Relaxed structures from a DFT study of Be on B's site next to N on B's site in BN (P63/mmc); at the measured lattice

They can include metastable forms, forms that only their symmetry keeps from distorting, and reference structures, such as a clean host or a free molecule. Many lattices were held, and may come from another functional. Learned potentials proposed many of the starting structures, and made any amorphous part.

A supercell with the defect (46 B, 1 Be and 49 N atoms, net moment 1 μB), relaxed in r2SCAN:
96
Lattice="7.512 0 6.661 -7.512 0 6.661 0 -8.6741 -6.661" pbc="T T T"
N -1.231 -8.003 -4.995
B 0.023 -7.246 -4.995
B -3.76 -7.943 -1.68
B -1.256 -7.942 -1.672
B 1.249 -7.943 -1.661
B 3.752 -7.943 -1.652
N -2.507 -7.22 -1.672
N -0.003 -7.22 -1.671
N 2.501 -7.22 -1.663
B -2.508 -5.775 -1.669
B -0.003 -5.774 -1.667
B 2.501 -5.775 -1.664
N -1.255 -5.051 -1.666
N 1.249 -5.051 -1.666
N -0.003 -2.883 -1.661
N -6.236 -7.937 1.665
N -3.744 -7.939 1.667
N -1.245 -7.942 1.666
N 1.258 -7.944 1.665
N 3.756 -7.85 1.661
B -4.98 -7.204 1.666
B -2.488 -7.217 1.666
B 0.018 -7.229 1.666
B 2.508 -7.192 1.663
B 4.987 -7.221 1.665
N -4.989 -5.766 1.666
N -2.49 -5.77 1.665
N 0.015 -5.776 1.665
N 5.033 -5.772 1.668
N 2.5 -5.742 1.665
B -6.258 -5.071 1.667
B -1.231 -5.068 1.665
B 3.766 -5.051 1.667
B -3.733 -5.028 1.666
B 1.255 -5.035 1.666
N -3.725 -3.58 1.667
N -1.219 -3.623 1.665
N 1.255 -3.58 1.667
N 3.763 -3.602 1.668
B -2.442 -2.882 1.666
B 0.003 -2.888 1.667
B 2.517 -2.878 1.668
N -2.352 -1.437 1.666
N 0.007 -1.412 1.667
N 2.503 -1.432 1.668
N -1.207 -0.735 1.657
B 1.277 -0.688 1.667
B -1.256 -7.942 5
B 1.249 -7.943 4.99
N -2.507 -7.22 5.001
N -0.003 -7.22 4.999
N 2.501 -7.22 4.992
B -2.508 -5.774 4.998
B -0.003 -5.774 4.995
B 2.501 -5.775 4.993
N -3.759 -5.051 4.995
N -1.255 -5.051 4.995
N 1.249 -5.051 4.995
N 3.753 -5.051 4.995
B -6.263 -3.606 4.993
B -3.76 -3.606 4.99
B -1.256 -3.606 4.993
B 1.249 -3.606 4.997
B 3.752 -3.606 5
B 6.256 -3.606 4.997
N -5.011 -2.883 4.993
N -2.506 -2.883 4.987
N -0.003 -2.883 4.99
N 2.501 -2.883 4.997
N 5.006 -2.883 5.003
B -5.011 -1.438 4.981
B -2.508 -1.437 4.981
B -0.003 -1.437 4.993
B 2.501 -1.437 5.009
B 5.004 -1.437 5.008
N -3.759 -0.714 4.98
N -1.255 -0.714 4.979
N 1.249 -0.714 4.993
N 3.753 -0.714 5.01
N 6.257 -0.714 5.01
N -0.003 -5.807 8.329
B -1.242 -5.053 8.329
N -1.25 -3.612 8.329
N 1.241 -3.639 8.329
B -2.497 -2.883 8.329
B 0.002 -2.89 8.329
B 2.488 -2.889 8.328
N 2.439 -1.49 8.328
N -2.509 -1.437 8.329
N -0.02 -1.445 8.328
B -3.749 -0.709 8.329
B -1.254 -0.716 8.328
B 1.248 -0.736 8.327
Be 3.76 -0.702 8.326
B -0.003 -1.437 11.656
N 1.249 -0.714 11.658

A supercell with the defect (46 B, 1 Be and 49 N atoms, net moment 1 μB), relaxed in HSE06:
96
Lattice="7.512 0 6.661 -7.512 0 6.661 0 -8.6741 -6.661" pbc="T T T"
N -1.23 -8.011 -4.995
B 0.021 -7.249 -4.995
B -3.76 -7.942 -1.679
B -1.256 -7.942 -1.669
B 1.249 -7.942 -1.659
B 3.752 -7.942 -1.653
N -2.506 -7.219 -1.671
N -0.003 -7.219 -1.669
N 2.501 -7.219 -1.663
B -2.508 -5.774 -1.668
B -0.003 -5.773 -1.666
B 2.501 -5.774 -1.664
N -1.255 -5.05 -1.666
N 1.249 -5.05 -1.666
N -0.003 -2.882 -1.662
N -6.236 -7.938 1.665
N -3.744 -7.94 1.667
N -1.246 -7.943 1.666
N 1.258 -7.945 1.665
N 3.756 -7.849 1.661
B -4.98 -7.205 1.666
B -2.488 -7.218 1.666
B 0.018 -7.229 1.666
B 2.507 -7.192 1.664
B 4.989 -7.223 1.664
N -4.989 -5.767 1.666
N -2.49 -5.771 1.666
N 0.015 -5.777 1.666
N 5.033 -5.774 1.667
N 2.5 -5.742 1.666
B -6.259 -5.072 1.666
B -1.231 -5.069 1.666
B 3.767 -5.052 1.667
B -3.732 -5.028 1.666
B 1.255 -5.034 1.666
N -3.724 -3.58 1.666
N -1.218 -3.623 1.666
N 1.254 -3.579 1.667
N 3.762 -3.603 1.668
B -2.44 -2.881 1.666
B 0.002 -2.885 1.667
B 2.516 -2.878 1.667
N -2.344 -1.436 1.666
N 0.002 -1.409 1.667
N 2.501 -1.432 1.668
N -1.205 -0.735 1.659
B 1.275 -0.69 1.666
B -1.256 -7.942 4.998
B 1.25 -7.942 4.989
N -2.506 -7.219 5
N -0.003 -7.219 4.998
N 2.501 -7.219 4.992
B -2.508 -5.774 4.997
B -0.003 -5.773 4.995
B 2.501 -5.774 4.993
N -3.758 -5.051 4.995
N -1.254 -5.05 4.996
N 1.249 -5.05 4.996
N 3.753 -5.051 4.995
B -6.263 -3.605 4.992
B -3.76 -3.605 4.99
B -1.256 -3.605 4.995
B 1.249 -3.605 4.999
B 3.752 -3.605 5
B 6.256 -3.605 4.996
N -5.011 -2.882 4.993
N -2.506 -2.882 4.988
N -0.003 -2.882 4.992
N 2.501 -2.882 4.998
N 5.006 -2.882 5.002
B -5.011 -1.437 4.98
B -2.508 -1.436 4.984
B -0.003 -1.436 4.997
B 2.501 -1.437 5.01
B 5.004 -1.436 5.005
N -3.759 -0.714 4.981
N -1.254 -0.713 4.984
N 1.249 -0.713 4.995
N 3.753 -0.713 5.009
N 6.257 -0.713 5.005
N -0.003 -5.809 8.328
B -1.242 -5.055 8.328
N -1.25 -3.613 8.328
N 1.241 -3.64 8.328
B -2.498 -2.884 8.329
B 0.002 -2.891 8.328
B 2.487 -2.891 8.327
N 2.438 -1.492 8.326
N -2.51 -1.438 8.329
N -0.021 -1.446 8.327
B -3.75 -0.71 8.329
B -1.255 -0.717 8.328
B 1.247 -0.737 8.326
Be 3.762 -0.703 8.325
B -0.003 -1.436 11.653
N 1.249 -0.713 11.656

A supercell with the defect (46 B, 1 Be and 49 N atoms, net moment 1 μB), relaxed in PBEsol:
96
Lattice="7.512 0 6.661 -7.512 0 6.661 0 -8.6741 -6.661" pbc="T T T"
N -1.229 -8.011 -4.996
B 0.021 -7.248 -4.995
B -3.761 -7.943 -1.684
B -1.257 -7.943 -1.675
B 1.248 -7.943 -1.66
N -2.508 -7.22 -1.676
N -0.004 -7.22 -1.672
N 2.5 -7.22 -1.66
B -2.509 -5.775 -1.67
B -0.004 -5.774 -1.668
B 2.5 -5.775 -1.663
N -1.256 -5.052 -1.667
N 1.248 -5.051 -1.666
N -0.004 -2.883 -1.661
B 3.751 -7.943 -1.648
N -6.235 -7.936 1.665
N -3.743 -7.939 1.667
N -1.245 -7.942 1.666
N 1.259 -7.944 1.664
N 3.758 -7.85 1.659
B -4.979 -7.204 1.666
B -2.488 -7.216 1.666
B 0.019 -7.227 1.666
B 2.508 -7.192 1.663
B 4.995 -7.224 1.663
N -4.988 -5.765 1.666
N -2.49 -5.77 1.666
N 0.016 -5.775 1.666
N 5.036 -5.774 1.667
N 2.501 -5.741 1.665
B -6.258 -5.072 1.667
B -1.23 -5.066 1.666
B 3.769 -5.053 1.667
B -3.732 -5.026 1.667
B 1.256 -5.033 1.667
N -3.724 -3.578 1.667
N -1.218 -3.622 1.666
N 1.256 -3.578 1.668
N 3.764 -3.603 1.668
B -2.442 -2.878 1.666
B 0.003 -2.882 1.667
B 2.518 -2.878 1.668
N -2.344 -1.434 1.665
N 0.002 -1.407 1.667
N 2.503 -1.432 1.668
N -1.205 -0.733 1.659
B 1.276 -0.69 1.667
B -1.257 -7.943 5.003
B 1.248 -7.943 4.989
N -2.508 -7.22 5.005
N -0.004 -7.22 5
N 2.5 -7.22 4.99
B -2.509 -5.775 4.999
B -0.004 -5.774 4.996
B 2.5 -5.775 4.993
N -3.76 -5.052 4.995
N -1.256 -5.052 4.996
N 1.248 -5.051 4.996
N 3.752 -5.052 4.995
B -6.264 -3.606 4.992
B -3.761 -3.606 4.987
B -1.257 -3.606 4.992
B 1.248 -3.606 4.999
B 3.751 -3.606 5.003
B 6.255 -3.606 4.998
N -5.012 -2.883 4.99
N -2.507 -2.883 4.984
N -0.004 -2.883 4.989
N 2.5 -2.883 5.001
N 5.004 -2.883 5.006
B -5.013 -1.438 4.977
B -2.509 -1.438 4.977
B -0.004 -1.437 4.993
B 2.499 -1.438 5.013
B 5.003 -1.438 5.012
N -3.76 -0.715 4.975
N -1.256 -0.714 4.976
N 1.248 -0.714 4.995
N 3.752 -0.714 5.014
N 6.256 -0.714 5.013
N -0.003 -5.808 8.328
B -1.24 -5.053 8.329
N -1.249 -3.611 8.33
N 1.242 -3.639 8.329
B -2.496 -2.883 8.33
B 0.003 -2.889 8.329
B 2.489 -2.892 8.328
N 2.44 -1.491 8.326
N -2.509 -1.437 8.329
N -0.019 -1.445 8.328
B -3.75 -0.709 8.329
B -1.254 -0.716 8.328
B 1.248 -0.734 8.326
Be 3.765 -0.705 8.324
B -0.004 -1.437 11.656
N 1.248 -0.714 11.656

A supercell with the defect (46 B, 1 Be and 49 N atoms, net moment 1 μB), relaxed in RPBE:
96
Lattice="7.512 0 6.661 -7.512 0 6.661 0 -8.6741 -6.661" pbc="T T T"
N -1.231 -8.003 -4.996
B 0.021 -7.246 -4.995
B -3.76 -7.943 -1.683
B -1.256 -7.942 -1.672
B 1.249 -7.942 -1.659
N -2.507 -7.22 -1.674
N -0.003 -7.22 -1.67
N 2.501 -7.219 -1.661
B -2.508 -5.774 -1.669
B -0.004 -5.774 -1.667
B 2.5 -5.774 -1.663
N -1.255 -5.051 -1.666
N 1.249 -5.051 -1.666
N -0.003 -2.882 -1.662
B 3.752 -7.942 -1.649
N -6.236 -7.936 1.665
N -3.743 -7.94 1.667
N -1.245 -7.942 1.666
N 1.259 -7.945 1.664
N 3.757 -7.852 1.659
B -4.98 -7.205 1.666
B -2.488 -7.217 1.666
B 0.018 -7.229 1.666
B 2.508 -7.192 1.663
B 4.991 -7.222 1.663
N -4.989 -5.766 1.666
N -2.49 -5.771 1.666
N 0.015 -5.777 1.666
N 5.034 -5.773 1.667
N 2.501 -5.742 1.665
B -6.259 -5.072 1.667
B -1.231 -5.068 1.666
B 3.768 -5.052 1.667
B -3.733 -5.028 1.666
B 1.255 -5.034 1.666
N -3.725 -3.58 1.667
N -1.219 -3.623 1.666
N 1.256 -3.58 1.668
N 3.764 -3.603 1.668
B -2.444 -2.881 1.666
B 0.003 -2.885 1.667
B 2.518 -2.879 1.668
N -2.353 -1.437 1.665
N 0.007 -1.412 1.667
N 2.503 -1.433 1.668
N -1.207 -0.734 1.657
B 1.277 -0.69 1.666
B -1.256 -7.942 5
B 1.249 -7.943 4.988
N -2.507 -7.22 5.003
N -0.003 -7.22 4.999
N 2.501 -7.219 4.99
B -2.508 -5.774 4.998
B -0.004 -5.774 4.996
B 2.5 -5.774 4.993
N -3.759 -5.051 4.995
N -1.255 -5.051 4.996
N 1.249 -5.051 4.996
N 3.753 -5.051 4.996
B -6.263 -3.606 4.992
B -3.76 -3.606 4.988
B -1.256 -3.606 4.993
B 1.249 -3.606 4.999
B 3.752 -3.606 5.003
B 6.256 -3.606 4.998
N -5.011 -2.883 4.991
N -2.507 -2.883 4.985
N -0.003 -2.882 4.991
N 2.501 -2.883 5.001
N 5.005 -2.883 5.005
B -5.012 -1.437 4.977
B -2.508 -1.437 4.979
B -0.003 -1.437 4.996
B 2.5 -1.437 5.014
B 5.004 -1.437 5.011
N -3.759 -0.714 4.974
N -1.255 -0.714 4.98
N 1.249 -0.714 4.996
N 3.753 -0.714 5.016
N 6.257 -0.714 5.009
N -0.003 -5.807 8.328
B -1.241 -5.053 8.329
N -1.249 -3.611 8.329
N 1.241 -3.639 8.328
B -2.497 -2.883 8.329
B 0.003 -2.889 8.329
B 2.488 -2.891 8.327
N 2.441 -1.49 8.326
N -2.509 -1.438 8.329
N -0.02 -1.445 8.328
B -3.749 -0.71 8.329
B -1.254 -0.716 8.328
B 1.248 -0.735 8.326
Be 3.761 -0.704 8.324
B -0.003 -1.437 11.654
N 1.249 -0.714 11.655
